Simulation summary

Within CCSD(T)//ωB97X-D3(BJ), gaseous SnHI3 (name: hydridotriiodotin) (remark: not checked against measurements) is found to have a vertical ionisation energy (VIE) of 9.54 eV, an adiabatic ionization energy (AIE) of 9.18 eV and an adiabatic electron affinity (EA_a) of 2.22 eV.
gaseous MoH(CO)4 (name: tetracarbonylhydridomolybdenum) was studied in ωB97M-V//ωB97X-D3(BJ) (remark: not checked against measurements; spin-contaminated), where its vertical ionisation energy (VIE) equals 7.78 eV.
Within CCSD(T)//ωB97X-D3(BJ), gaseous CaF2 (name: calcium difluoride) (remark: not checked against measurements) is found to have a vertical ionisation energy (VIE) of 12.30 eV, an adiabatic ionization energy (AIE) of 11.24 eV, an electron affinity (vertical) of 0.55 eV, an adiabatic electron affinity (EA_a) of 0.72 eV and a first VDE of the corresponding monoanion of 0.93 eV.
Within r2SCAN-D4//ωB97X-D3(BJ), gaseous AlMe3(PH3) (name: trimethyl(phosphine)aluminium) (remark: not checked against measurements) is found to have a vertical ionisation energy (VIE) of 8.68 eV and an adiabatic ionization energy (AIE) of 7.94 eV.
Within PBE0-D3(BJ)//ωB97X-D3(BJ), gaseous MoO2(OH) (name: hydroxodioxomolybdenum) (remark: not checked against measurements) is found to have a vertical ionisation energy (VIE) of 9.33 eV, an adiabatic ionization energy (AIE) of 8.98 eV, an electron affinity (vertical) of 1.56 eV, an adiabatic electron affinity (EA_a) of 1.76 eV and a first VDE of the corresponding monoanion of 1.89 eV.
gaseous HiPr-amd (name: N,N'-diisopropylacetamidine) was studied in B2GP-PLYP-D3(BJ)//ωB97X-D3(BJ), where its vertical ionisation energy (VIE) equals 8.02 eV and its adiabatic ionization energy (AIE) equals 7.61 eV.
Within r2SCAN-D4//ωB97X-D3(BJ), gaseous In(dmae) (name: (2-dimethylaminoethoxo)indium) (remark: not checked against measurements) is found to have a vertical ionisation energy (VIE) of 7.51 eV and an adiabatic ionization energy (AIE) of 7.39 eV.
Within B2GP-PLYP-D3(BJ)//ωB97X-D3(BJ), gaseous PCl2(OiPr) (name: dichloro(isopropoxy)phosphine) (remark: not checked against measurements) is found to have a vertical ionisation energy (VIE) of 9.93 eV, an adiabatic ionization energy (AIE) of 8.99 eV, an adiabatic electron affinity (EA_a) of 0.82 eV and a first VDE of the corresponding monoanion of 3.18 eV.
Within PBE0-D3(BJ)//ωB97X-D3(BJ), gaseous Al(NCO)3 (name: tris(isocyanato)aluminium) (remark: not checked against measurements) is found to have a vertical ionisation energy (VIE) of 10.55 eV, an adiabatic ionization energy (AIE) of 10.57 eV, an electron affinity (vertical) of 0.30 eV, an adiabatic electron affinity (EA_a) of 1.57 eV and a first VDE of the corresponding monoanion of 2.93 eV.
gaseous Mg(OMe)2 (name: dimethoxomagnesium) was studied in ωB97M-V//ωB97X-D3(BJ) (remark: not checked against measurements), where its vertical ionisation energy (VIE) equals 9.53 eV, its adiabatic ionization energy (AIE) equals 9.19 eV, its adiabatic electron affinity (EA_a) equals 0.23 eV and its first VDE of the corresponding monoanion equals 1.04 eV.
gaseous WFCl (name: chlorofluorotungsten) was studied in r2SCAN-D4//ωB97X-D3(BJ) (remark: not checked against measurements; includes a large, rough spin-orbit shift; a ground state's spin is unsure), where its vertical ionisation energy (VIE) equals 7.92 eV.
gaseous ScCl2 (name: scandium dichloride) was studied in B2GP-PLYP-D3(BJ)//ωB97X-D3(BJ) (remark: not checked against measurements), where its vertical ionisation energy (VIE) equals 7.58 eV, its adiabatic ionization energy (AIE) equals 7.01 eV and its adiabatic electron affinity (EA_a) equals 1.63 eV.